compound  symmetry  theory  formation energy [eV per atom]
Fr2BaCl4  I4/mmm  BLYP+SOC  -2.25
Bi2Sb2S2Te3Se  Cm  HSE06+D3(BJ)  -0.25